Simulation summary

Q: What does r2SCAN meta-GGA give for BaB4O6F2 (space group No. 9)?
A: The gap slope with pressure is 23.6 meV/GPa, the theoretical gap slope with log volume is -0.59 eV, the theoretical least direct gap slope with log volume is -0.83 eV and the hydrostatic bulk modulus is 24.8 GPa.

Task: estimate the r2SCAN meta-GGA result for CeIrSi2 (space group No. 63).
Answer: volume 18.6 Å³/atom

Task: estimate the r2SCAN+rVV10 result for (NH4)2CrO4 (space group No. 12).
Answer: hole mass (at 9° from the normal to the bc plane) 4.3 m_e, hole mass (along b) 6.2 m_e and hole mass (at 9° from c) 9.5 m_e

Task: estimate the r2SCAN meta-GGA result for CeMgPa2O8 (space group No. 119).
Answer: electrons per atom (filled shells, Ce 5d) 1.3, band centre from the valence band top (filled shells, Ce 5d) -2.90 eV, electrons per atom (filled shells, Ce 4f) 0.9, band centre from the valence band top (filled shells, Ce 4f) -1.22 eV, electrons per atom (filled shells, Pa 6d) 1.5 and band centre from the valence band top (filled shells, Pa 6d) -3.25 eV

Task: estimate the r2SCAN meta-GGA result for La7Pt5Ag (space group Cmcm).
Answer: volume 29.3 Å³/atom

Task: estimate the r2SCAN meta-GGA result for Ta3Nb2Au (space group No. 123).
Answer: electrons per atom (filled shells, Ta 5d) 3.9, band centre from the Fermi level (filled shells, Ta 5d) -1.94 eV, electrons per atom (filled shells, Nb 4d) 4.4, band centre from the Fermi level (filled shells, Nb 4d) -1.86 eV, electrons per atom (filled shells, Au 5d) 9.4 and band centre from the Fermi level (filled shells, Au 5d) -5.63 eV

Task: estimate the r2SCAN meta-GGA result for La8Zn2Si (space group No. 12).
Answer: elastic constant (C44) 21.9 GPa, elastic constant (C55) 6.8 GPa, elastic constant (C66) 14.4 GPa, elastic constant (C15) -3.4 GPa, elastic constant (C25) -2.8 GPa and elastic constant (C35) 0.9 GPa

Task: estimate the r2SCAN+rVV10 result for La2PSe (space group No. 59).
Answer: formation energy -2.12 eV/atom

Q: What does r2SCAN meta-GGA give for TaNb2W (space group No. 225)?
A: The states at the Fermi level per eV per atom of its element (Ta 5d) is 1.06, the states at the Fermi level per eV per atom of its element (Nb 4d) is 0.85 and the states at the Fermi level per eV per atom of its element (W 5d) is 0.70.

Task: estimate the r2SCAN+U result for CrVO4 (space group P2/c).
Answer: field gradient Vzz (Cr) -0.30 ×10²¹ V/m², field gradient's asymmetry (Cr) 0.94, quadrupole coupling size (Cr) 1.09 MHz, highest NQR line (Cr) 0.620 MHz, field gradient Vzz (V) 3.78 ×10²¹ V/m² and field gradient's asymmetry (V) 0.97

Q: What does r2SCAN meta-GGA give for Y5Te (space group P4/mmm)?
A: The elastic constant (C11) is 92.9 GPa, the elastic constant (C12) is 22.7 GPa, the elastic constant (C13) is 38.7 GPa, the elastic constant (C33) is 51.4 GPa, the elastic constant (C44) is 37.8 GPa and the elastic constant (C66) is 34.8 GPa.

Q: What does r2SCAN shifted to the HSE06 gap + SOC give for LiAgHgI4 (space group No. 82)?
A: The refractive index at long wavelengths is 2.16, the electronic permittivity is 4.67, the refractive index at 589 nm is 2.34, the birefringence at long wavelengths is 0.010, the birefringence at 589 nm is 0.020 and the onset of direct absorption at 1 per μm is 2.41 eV.

Task: estimate the r2SCAN+rVV10 result for C14H12CoN4O2 (space group C2/c).
Answer: distance to the next valence band of its spin 0.00 eV and distance to the valence top of the other spin 0.82 eV

Task: estimate the r2SCAN meta-GGA result for Ce5Sm3N8 (space group No. 166).
Answer: net moment without the 4f moments of Sm 0.00 μB per formula unit

Q: What does r2SCAN meta-GGA give for TiTa2Mn3 (space group P4/mmm)?
A: The mean Bader charge (Ti) is 1.23 e, the mean Bader charge (Ta) is 0.67 e and the mean Bader charge (Mn) is -0.86 e.

Task: estimate the r2SCAN+U result for NaMgTiCl6 (space group No. 15).
Answer: magnetisation 0.054 T